Computed values

amorphous InGaZnO4, Zn atom (bonded to 4 O; 3.66 Å from the defect) at an O vacancy holding one H (charge +1; as H on metal; the missing O was bonded to 2 Ga and 2 Zn; nearest metals Zn at 1.7 Å, Ga at 1.7 Å, Ga at 2.3 Å, Zn at 2.6 Å and Zn at 3.6 Å) by r²SCAN (remark: not checked against measurements; a learned potential made the glass; without the cell's charged background, about 0.2 eV higher per unit of positive charge; with the core hole its sign may differ) → initial-state contribution to the Zn 1s binding energy shift from the average over Zn atoms in the defect-free film -0.19 eV, initial-state contribution to the Zn 1s binding energy shift, referenced to the same atom with no defect present -0.20 eV